Simulation summary

With PBEsol on HSE06 geometries, we obtain for an As dopant on an O site in bixbyite In<sub>2</sub>O<sub>3</sub> (charge +2, spin 1/2, about C1 symmetry, nucleus: In with 5 O at 2.08 to 2.22 Å and 1 As at 2.70 Å, 2.7 Å from the atom with the most spin) (remark: this charge is never the stable one; the isotropic part lacks core polarization) an isotropic part of the ¹¹⁵In hyperfine interaction of 53.8 MHz and an axial component of the ¹¹⁵In hyperfine tensor, (A∥ − a<sub>iso</sub>)/2 of 12.3 MHz.
With HSE, we obtain for Li on Zn's site next to Mg on Zn's site in InGaZnO4 in P2/m (Ga and Zn ordered in rows, charge 0, spin 1/2, about C1 symmetry, nucleus: In with 6 O at 2.14 to 2.26 Å, 3.11 Å from the atom with the most spin) (remark: the isotropic part lacks core polarization) an isotropic part of the ¹¹⁵In hyperfine interaction of -15.4 MHz and an axial component of the ¹¹⁵In hyperfine tensor, (A∥ − a<sub>iso</sub>)/2 of -0.53 MHz.
Calculations on Si on In's site next to interstitial H in zinc-blende InP in F-43m (charge +1, spin 1/2, about C3v symmetry, nucleus: In with 4 P at 2.54 to 2.55 Å, 2.55 Å from the atom with the most spin, mean of 3 alike) with HSE (remark: this charge is never the stable one; the isotropic part lacks core polarization) yield an isotropic part of the ¹¹⁵In hyperfine interaction of -43.1 MHz and an axial component of the ¹¹⁵In hyperfine tensor, (A∥ − a<sub>iso</sub>)/2 of -1.55 MHz.
With HSE, we obtain for the complex formed by an In dopant on a Ga site and a missing Ga atom in monoclinic Ga<sub>2</sub>O<sub>3</sub> (charge -2, spin 1/2, on the Ga site with 4 O at a mean 1.84 Å and the Ga site with 6 O at a mean 2.00 Å, about Cs symmetry, nucleus: In with 6 O at 2.08 to 2.23 Å, part of the defect, 6.8 Å from the atom with the most spin) (remark: the isotropic part lacks core polarization) an isotropic part of the ¹¹⁵In hyperfine interaction of -0.33 MHz and an axial component of the ¹¹⁵In hyperfine tensor, (A∥ − a<sub>iso</sub>)/2 of 0.04 MHz.